{"formula": "TiTaO4", "sg": "Pmn21", "case": "+2% biaxial strain in the (100) plane, other dimensions held", "xc": "PET-OMat-S (machine-learned potential)", "E_strain [meV atom⁻¹]": 11.45, "average in-plane stress (tensile positive) [GPa]": 7.190}
{"formula": "orthorhombic NaH₂N", "case": "under uniaxial strain of +4.5% in the [001] direction, other dimensions fixed", "xc": "DFT-PBEsol", "remark": "doubtful", "orientationally averaged effective hole mass (harmonic average) [mₑ]": 2.812}